RPBE//rev-vdW-DF2 predicts that CH<sub>2</sub>CH* dissociation to CH<sub>2</sub>C* + H* at the (211) surface of iridium (remark: not checked against measurements) has a reaction energy (each species adsorbed separately) of -0.07 eV.

PBE0-D3(BJ)//ωB97X-D3(BJ) gives the gas-phase dissociation GeHMeCl → GeMeCl + H (remark: not checked against measurements) a bond dissociation energy at 0 K of 1.84 eV.

r²SCAN+rVV10 predicts that a slab of hexagonal wurtzite GaN(0001) in contact on both sides with the (0001) surface of short-circuited hafnium electrodes (8 cation planes thick, hcp Hf strained to fit the film, single domain) (remark: not checked against measurements; an interface reacted) has an out-of-plane zero-field polarization of the structure in the film's middle (counted from the layered hexagonal structure) of 136.8 μC/cm², an electric displacement field in the film's middle of 140.4 μC/cm² and an out-of-plane strain in the film's middle (relative to the bulk at the same in-plane lattice) of 0.0 %.

HSE06 predicts that Y on Al's site in wurtzite AlN [P63mc] (in its lowest form at each charge) (remark: not checked against measurements) has a relaxation volume (charge +1, Fermi level at the valence band top) of 12.2 Å³, a relaxation volume (charge +1, Fermi level at the conduction band bottom) of 19.2 Å³, a slope of the formation energy with tensile biaxial strain in the (001) plane (charge +1, Fermi level at the valence band top) of -186 meV/%, a slope of the formation energy with tensile strain under uniaxial stress along [100] (charge +1, Fermi level at the valence band top, minimum over orientations) of -70 meV/% and a slope of the formation energy with tensile strain under uniaxial stress along [100] (charge +1, Fermi level at the valence band top, maximum over orientations) of -58 meV/%.

r²SCAN+rVV10 gives a Cl atom (bonded to Si; accepting an H bond from O) of intact adsorbed Si(nPr)Cl3 on hydroxylated m-HfO<sub>2</sub>(-111) slab with 2.3 singly coordinated and 2.3 bridge-bonded OH groups per nm² of surface (at a coverage of 0.76/nm²) (remark: at best metastable, as a reacted form is lower) a bond length Cl-Si of 2.24 Å, a hydrogen-bond length from H to its acceptor (accepted from O) of 2.24 Å and a height above the adsorbate-free surface's top heavy atom of 2.0 Å.

rev-vdW-DF2 predicts that Si(CH3)2(OCH(CH2N(CH3)2)(CH3)) adsorbed on Cu(111) (remark: this method missed its lab check) has a formation energy (against CH4(g), NH3(g), H2O(g), SiH4(g) and H2(g)) of 3.06 eV.

r2SCAN gives the (F<sub>i</sub> + As<sub>Si</sub>) complex in c-Si (global-minimum configuration found for each charge state) a lowest principal value of the elastic dipole (positive if it expands the crystal) (charge 0) of 5.6 eV, a middle principal value of the elastic dipole (positive if it expands the crystal) (charge 0) of 6.2 eV and a highest principal value of the elastic dipole (positive if it expands the crystal) (charge 0) of 6.2 eV.

r²SCAN+rVV10//rev-vdW-DF2 gives the reaction Ni(iPr-dad)2(g) + SiHCl3(g) + H2(g) → NiSi(s) + 2 CH3C(CH2)NH2(g) + 2 CH2CNH(g) + 3 C2H4(g) + 3 HCl(g) (iPr-dad: 1,4-diisopropyl-1,4-diazabutadiene) (remark: this method missed its lab check, putting depositions too far uphill) an electronic reaction energy of 8.19 eV, a reaction free energy with each gas at 1 bar (200 °C) of 1.78 eV, a reaction free energy with each gas at 1 bar (300 °C) of 0.56 eV and a reaction free energy with each gas at 1 bar (400 °C) of -0.65 eV.

rev-vdW-DF2 predicts that CH<sub>3</sub>NCH<sub>2</sub>CH<sub>2</sub>N adsorbed on the Al/Ni-terminated NiAl(110) surface (remark: this method missed its lab check) has a formation energy (against CH4(g), NH3(g) and H2(g)) of 2.57 eV.

a collision-limit estimate on CCSD(T)//PBE0-D3(BJ) gives the gas-phase reaction W(vtms)(CO)5 → W(CO)5 + SiMe3(vinyl) (vtms: vinyltrimethylsilane) (remark: not checked against measurements) a log10 of an upper bound on the high-pressure rate constant in s⁻¹ (200 °C) of 3.2, a log10 of an upper bound on the high-pressure rate constant in s⁻¹ (300 °C) of 6.1 and a log10 of an upper bound on the high-pressure rate constant in s⁻¹ (400 °C) of 8.1.

optB86b-vdW on r²SCAN geometries predicts that vacancy-mediated migration of platinum in WSi<sub>2</sub> [I4/mmm] (W-site substitutional–vacancy pair, vacancy also on the W site) (remark: the same calculation in r2SCAN missed its lab check; may not be converged with the cell's size; an upper bound) has an activation energy of diffusion at a fixed vacancy concentration of 5.88 eV.

CCSD(T)//ωB97X-D3(BJ) predicts that the gas-phase dissociative ionization e⁻ + GaF(OH) → Ga(OH) + F⁺ + 2 e⁻ (remark: not checked against measurements) has a thermochemical threshold energy at 0 K of 20.51 eV.

DD-PBE0 on HSE06 geometries predicts that the point defect Cl<sub>C</sub> in diamond (C) (charge +2, spin 1/2, about C3v symmetry, nucleus: C with 4 C at 1.52 to 1.54 Å, 3.67 Å from the atom with the most spin, mean of 3 alike) has an isotropic ¹³C hyperfine coupling a of 10.7 MHz, an axial ¹³C hyperfine coupling b (A∥ = a + 2b) of 1.33 MHz and a net spin on the atom (in its Voronoi cell) of 0.010 electrons.

RPBE predicts that the hop of a single Ta impurity into an adjacent Ru vacancy in Ru [P6<sub>3</sub>/mmc] (2.64 Å hop along (0.33, 0.67, 0.5) in fractional coordinates) (remark: not checked against measurements) has an energy barrier of 1.11 eV.

ωB97M-V//r²SCAN+rVV10 gives the etch step *Ti + *OH + HBr(g) → *Ti-Br + H2O(g) (HBr turning OH into H2O, with its Br going to Ti; once the site has reacted with 1 HBr) on pristine TiO<sub>2</sub>-terminated (001) facet of SrTiO<sub>3</sub> in its tetragonal phase (1.21 nm² surface cell) (remark: not checked against measurements; the reference surface relaxed to a lower form) a reaction energy (from the separated reactants to the separated products) of -0.21 eV, a reaction energy (from the separated reactants to the adsorbed products, before desorption) of -0.99 eV and a desorption energy of the gaseous product of 0.78 eV.

transition-state theory on HSE06-D3(BJ)//r²SCAN+rVV10 predicts that the reaction Si-H* + Hf(NMe2)4 → Si-Hf(NMe2)3* + HNMe2 (Hf(NMe2)4 = tetrakis(dimethylamido)hafnium) on H-covered Si<sub>0.5</sub>Ge<sub>0.5</sub>(100)-(2×1) in which both atoms of every dimer carry one H each (1.22 nm² surface unit cell, gas-phase pressure of 10 Pa) (remark: r2SCAN+rVV10 missed its lab check on sticking probabilities; a lower path may exist; one random arrangement of the alloy; with estimated vibrations) has a log10 of the net rate per site in s⁻¹, ignoring competing reactions (150 °C) of 0.0, a log10 of the net rate per site in s⁻¹, ignoring competing reactions (250 °C) of -0.5, a log10 of the net rate per site in s⁻¹, ignoring competing reactions (350 °C) of -0.8 and a log10 of the net rate per site in s⁻¹, ignoring competing reactions (450 °C) of -1.0.

r²SCAN-D4//ωB97X-D3(BJ) predicts that gaseous Mo(MeCp)⁺ (triplet, cation of: (methylcyclopentadienyl)molybdenum) (remark: the singlet is spin-contaminated, so the true gap is probably about twice this) has an electronic energy of the singlet relative to the triplet of 0.34 eV.

r2SCAN predicts that an O atom (bonded to 3 In; 2.28 Å from the defect) at interstitial H (charge -1; as H on metal; nearest metals Zn at 1.7 Å, Zn at 1.7 Å, In at 2.7 Å, In at 3.0 Å and Zn at 3.0 Å) in amorphous InZnO_x (In/Zn = 1/5) (remark: not checked against measurements; a learned potential made the glass; usually not the lowest form at this charge; without the cell's charged background, about 0.2 eV higher per unit of positive charge; with the core hole its sign may differ) has an initial-state O 1s binding-energy shift (relative to its element's mean in the defect-free film) of 0.08 eV and an initial-state O 1s binding-energy shift (relative to the same atom without the defect) of -0.24 eV.

r2SCAN predicts that H-decorated O vacancy near the interface of amorphous SiO<sub>2</sub> on amorphous InGaZnO<sub>4</sub> (interface model 2) (3.2 Å from interface 1 on the amorphous InGaZnO<sub>4</sub> side) (remark: one site in one model; a nearby site is lower; a lower state of another sort isn't counted; a lower structure may be missing; the passivant doesn't stay bonded at the defect; includes a wider rearrangement of the stack; an unsure charge correction; not checked against measurements) has a passivation reaction energy (negative if exothermic) exchanging atoms with H2 molecules (Fermi level at mid-gap of amorphous InGaZnO4) of -3.00 eV.

HSE06 predicts that C on O's site next to N on O's site in alpha-Al2O3 [R-3c] (charge 0, spin 1/2, about C1 symmetry, nucleus: N with 1 C at 1.54 Å and 3 Al at 1.84 to 1.95 Å, part of the defect, 1.54 Å from the atom with the most spin) has a principal ¹⁴N hyperfine value (smallest in size) of -3.67 MHz, a principal ¹⁴N hyperfine value (middle in size) of -4.30 MHz, a principal ¹⁴N hyperfine value (largest in size) of 10.6 MHz and a core-polarization part of the isotropic ¹⁴N hyperfine coupling of -3.87 MHz.

r2SCAN gives wurtzite-type ZnO with lithium substituted on 8.33% and indium on 8.33% of the cation sites (unstressed, disorder represented by a single Zn<sub>40</sub>Li<sub>4</sub>In<sub>4</sub>O<sub>48</sub> quasirandom cell) (remark: not checked against measurements) a lattice constant a of 3.267 Å and a lattice constant c of 5.190 Å.

r²SCAN with half a core hole gives an O atom (neighbours Ga at 1.91 Å (which has 5 O), In at 2.05 Å (5 O), In at 2.25 Å (6 O), In at 2.36 Å (6 O)) in amorphous indium gallium zinc oxide with an atomic ratio of In:Ga:Zn = 2:1:1 (quenched, defect-free, sample ID 3, 1 eV broadening applied, energy calibrant: measured ZnO peak) (remark: not checked against measurements; a learned potential made the glass) a peak cross-section of the O K-edge absorption (1st of 4 peaks) of 0.78 Mb, a peak cross-section of the O K-edge absorption (2nd of 4 peaks) of 1.02 Mb, a peak cross-section of the O K-edge absorption (3rd of 4 peaks) of 0.94 Mb and a peak cross-section of the O K-edge absorption (4th of 4 peaks) of 0.48 Mb.

PBE0-D3(BJ) predicts that gaseous TaPhF4 has a dipole moment of 3.02 D, a HOMO energy of -7.92 eV, a calculated HOMO-LUMO gap of 5.63 eV, a zero-point energy of 262.1 kJ/mol, a standard entropy at 298 K of 441 J/(mol K) and a harmonic wavenumber of the strongest infrared band of 647 cm-1.

r²SCAN with a full core hole predicts that a hydroxyl's O at interstitial H (charge +1) in amorphous In-Ga-Zn oxide (In:Ga:Zn = 1:3:6) (remark: such values missed their lab check; a learned potential made the glass; some sites aren't minima in HSE06; some sites include a lasting rearrangement of the glass) has a shift of the onset of the O K-edge absorption (relative to the same atom without the defect, mean over the 3 sites where it's bonded to 1 Ga and 1 Zn) of 1.68 eV, a shift of the onset of the O K-edge absorption (relative to the same atom without the defect, mean over the 3 sites where it's bonded to 1 In and 2 Zn) of 1.62 eV, a shift of the onset of the O K-edge absorption (relative to the same atom without the defect, mean over the 3 sites where it's bonded to 3 Zn) of 1.83 eV, a shift of the centroid of the O K-edge absorption (relative to the same atom without the defect, mean over 15 sites) of 0.88 eV, a shift of the centroid of the O K-edge absorption (relative to the same atom without the defect, lowest of 15 sites) of 0.57 eV and a shift of the centroid of the O K-edge absorption (relative to the same atom without the defect, highest of 15 sites) of 1.16 eV.

rev-vdW-DF2 predicts that the decomposition of Ti(CH<sub>3</sub>)Cl<sub>2</sub>* into TiCl<sub>2</sub>* + CH<sub>3</sub>* on the Si-terminated (021) facet of TiSi<sub>2</sub> in the C49 structure (cell axes a < c < b) (remark: this method missed its lab check; the surface itself rearranges) has an activation barrier from the adsorbed reactant of 0.25 eV.

CCSD(T)//ωB97X-D3(BJ) gives gaseous Zr(O)H2 (name: dihydridooxozirconium) (remark: not checked against measurements) a vertical ionization energy of 10.16 eV, an adiabatic ionization energy (the cation is rearranged) of 7.56 eV, a vertical electron affinity of 1.25 eV, an adiabatic electron affinity of 1.39 eV and an anion vertical detachment energy of 1.42 eV.

LC-ωPBE-D3(BJ)/SMD//B3LYP-D4 with no outer waters gives the aqueous equilibrium [Ru(H2O)6]²⁺ + C3H3N2⁻ ⇌ [Ru(C3H4N2)(OH)(H2O)4]⁺ + H2O (ligand, in any protonation state: pyrazole) (remark: the same calculation in ωB97M-V/SMD missed its lab check; the method's mean absolute error on like measurements is 8.8 log units) a log10 of the binding constant at 25 °C of 20.4.

rev-vdW-DF2 gives gaseous Nb(C5H4tBu)2Cl2 (from the crystal with space group P212121, 4 formula units per primitive cell) a dipole moment of 5.76 D, a mean Nb-Cl bond length of 2.438 Å and a mean Nb-C bond length of 2.430 Å.

r²SCAN-D4//ωB97X-D3(BJ) predicts that the gas-phase ion-pair formation e⁻ + SbEt2 → SbEt⁻ + C2H5⁺ + e⁻ (remark: not checked against measurements) has a thermochemical threshold energy at 0 K of 9.19 eV.

ωB97M(2)//PBE0-D3(BJ) gives the gas-phase reaction [Li(NEt2)]2 → 2 Li(NEt2) (remark: not checked against measurements) a dissociation enthalpy at 298 K of 210.9 kJ/mol.

r²SCAN+rVV10 gives the etch step (*Ge)3GeBr + HBr(g) → (*Ge)2GeBr2 + *GeH (HBr breaking the Ge-Ge back bond) on Ge(111), with one Br on each top Ge atom (1.25 nm² cell) a length of the new Ge-Br bond in the product of 2.29 Å and a length of the new Ge-H bond in the product of 1.55 Å.

r2SCAN gives the (H<sub>i</sub> + Ge<sub>Ga</sub>) complex in hexagonal GaN (charge 0, Cs symmetry, local vibrational mode: the 2nd highest of 3) a harmonic wavenumber of 1389 cm-1 and a harmonic wavenumber (D in place of the defect's H) of 1012 cm-1.